First-principles data

polar o-ZrO₂ with 6.25% of the cations replaced by Y and 1.56% of the O sites left vacant as compensation, clamped to the polar phase's (111) plane at -1% biaxial strain, in its own lowest orientation, one quasi-random Zr30Y2O63 cell | r2SCAN meta-GGA (remark: not checked against measurements) | min(a_pc, b_pc, c_pc): 5.081 Å | intermediate pseudo-cubic cell parameter: 5.109 Å | pseudocubic long-axis length: 5.269 Å